First-principles data

- sigma-5 (210)[001] symmetric tilt grain boundary in fcc Cu with Si impurity, areal solute density 1/0.86 nm⁻²: r²SCAN (remark: not checked against measurements) FS segregation energy with the solute in its most stable site on either fracture surface, substitutional site in bulk Cu as zero (negative = bound) -0.48 eV
- gas-phase dissociative electron attachment e⁻ + SeCl(OEt) → SeCl⁻ + OEt: r²SCAN-D4//ωB97X-D3(BJ) (remark: not checked against measurements; a structure keeps a stray imaginary mode) E_th (thermochemical, 0 K) -0.16 eV
- AlEt3 adsorbed on bare CoSi2(111), ending in a Si-Co-Si trilayer, associative (non-dissociative) adsorption at 0.91 nm⁻²: vdW-DF2 (remark: not checked against measurements; counts from the monomer, though the vapour can be largely dimers; at best metastable, as a reacted form is lower in r2SCAN+rVV10) electronic adsorption energy ΔE_ads, exothermic negative 0.05 eV
- O-site Cl in amorphous In-Ga mixed oxide ([In]:[Ga] = 1:5), Ga–O bond distances of 1.83, 1.95 and 1.95 Å at this oxygen site before the defect is introduced: HSE (remark: a learned potential made the glass; not checked against measurements; one site in one model) (+1/-1) level's depth below the conduction band minimum -0.50 eV
- NO(a) → N(a) + O(a) dissociation step on the Al/Ir-terminated IrAl(110) facet: harmonic transition-state theory on RPBE//rev-vdW-DF2 base-10 logarithm of the forward reaction rate constant in s⁻¹ at 200 °C 2.4, base-10 logarithm of the forward reaction rate constant in s⁻¹ at 300 °C 4.1, base-10 logarithm of the forward reaction rate constant in s⁻¹ at 400 °C 5.2, log10 of the reverse rate constant in s⁻¹ at 300 °C, per site at unit coverages -4.3
- gaseous Pt(CO)(SMe2), name: carbonyl(dimethyl sulfide)platinum: ωB97M-V//ωB97X-D3(BJ) (remark: not checked against measurements) adiabatic ionization potential 7.47 eV
- beta-gallia (C2/m, #12), Bi_Ga, Wyckoff letter i, multiplicity 4, bonded to 6 O, mean bond length 2.00 Å: r²SCAN with HSE06 band edges (remark: a further charge may be stable) q_max (stable charge states) 2 e, lowest stable net charge 0.00 e
- As substituting for Si at the coincidence interface of C54 TiSi2(001) with Ti-terminated TiN(111), substituting for Si 1.2 Å from the interface plane, one solute atom per 1.38 nm², matched at 7:19 surface cells, rotated by 4.2°, TiN strained by -3.1% and -3.6%, with a the shortest axis and c the longest: r²SCAN (remark: not checked against measurements; an idealized interface, with no sites tried inside the TiN; may not be fully relaxed; the host has moments that may be an artifact; the interface was relaxed in a higher electronic state) E_seg vs. substitutional solute in bulk TiSi2 (E_seg < 0: segregation favored) -0.19 eV
- amorphous oxide with a metal composition of In:Ga:Zn = 1:3:2, Zn atom (bonded to 4 O at 1.87 to 2.17 Å), defect-free, melt-quenched sample 3: r²SCAN with semicore states (remark: such values missed their lab check; a learned potential made the glass) nuclear quadrupole coupling constant C_Q of ⁶⁷Zn 28.0 MHz
- vacant Si site on the Ca/Si-terminated (001) facet of CaSi (structure type CrB), bulk-truncated surface: r²SCAN (remark: not checked against measurements; may not be converged with the cell's size; uses lower magnetic states in which it wasn't relaxed; this ideal face wouldn't be stable in equilibrium) ν_0 across [100] from the Vineyard formula 13 THz, absolute value of the imaginary vibrational frequency at the transition state, across [100] 1.7 THz
- CH2CHCHCH2* + O* -> CH2CHCHCH* + OH* on Ru (10-11): RPBE//rev-vdW-DF2 E_TS − E_IS, with the reactants adsorbed separately as the initial state 1.31 eV
- β-trisilicon tetranitride, C_Si, charge 0, Cs symmetry, local vibrational mode: the highest of 3, in a phonon gap: HSE06 at r²SCAN's lattice (remark: its lab check passed, but had no case like this) harmonic wavenumber 828 1/cm
- gas-phase reaction AlCl2(NHtBu) → AlCl2 + NHtBu: a collision-limit estimate on ωB97M-V//PBE0-D3(BJ) (remark: not checked against measurements) log10 of an upper bound on the high-pressure rate constant in s⁻¹ at 200 °C -26.9, log10 of an upper bound on the high-pressure rate constant in s⁻¹ at 300 °C -18.7, log10 of an upper bound on the high-pressure rate constant in s⁻¹ at 400 °C -13.0
- silicon-terminated C11b MoSi2(112) with an atomically flat, uncontaminated surface, as-cut spacing of 0.67 Å from the top layer to the (Si) layer below, primitive surface cell: r²SCAN (remark: not checked against measurements) fraction of electrons reflected into a different band 0.04
- HfO2(-111) (monoclinic, hydroxylated, 2.3 terminal OH nm⁻² + 2.3 bridging OH nm⁻²), surface Hf atom (bonded to 7 O; 1.5 Å below the adsorbate-free surface's top heavy atom) beside intact adsorbed SF6, adsorbate coverage of 0.76 per nm²: r²SCAN ΔSCF on r²SCAN+rVV10 geometries (remark: its lab check passed, but had no case like this; its calibration, in a metal, may not carry over; less sure for a transition metal in a compound) Hf 4f7/2 core-electron binding energy (CEBE) from the adsorbate-free substrate's vacuum level on a scale anchored to one measured line 21.64 eV
- the gas-phase dissociative ionization e⁻ + CH2FCHF → CHF=CHF + H⁺ + 2 e⁻, parent molecule: 1,2-difluoroethyl radical: PBE0-D3(BJ)//ωB97X-D3(BJ) (remark: not checked against measurements) E_th (thermochemical, 0 K) 15.33 eV